AcVAsO6 (P312) / r2SCAN+U / average QTAIM atomic volume of Ac 22.3 Å^3 / average QTAIM atomic volume of V 6.9 Å^3 / average QTAIM atomic volume of As 5.9 Å^3 / average QTAIM atomic volume of O 13.7 Å^3
ThAu2Hg (Fm-3m) / r2SCAN / partial DOS of Th 6d states at E_F per eV and Th atom 0.96 / partial DOS of Th 5f states at E_F per eV and Th atom 0.27 / partial DOS of Au 5d states at E_F per eV and Au atom 0.069 / partial DOS of Hg 5d states at E_F per eV and Hg atom 0.016
Ac2PuN4 (I4/mmm) / r2SCAN / electric field gradient (EFG) V_zz at actinium nuclei -19.8 ×10²¹ V/m² / Ac quadrupolar asymmetry parameter η_Q 0.00
V2MoRh (P4/mmm) / r2SCAN / μ_V 0.55 Bohr magnetons / μ_Mo -0.33 Bohr magnetons / μ_Rh 0.21 Bohr magnetons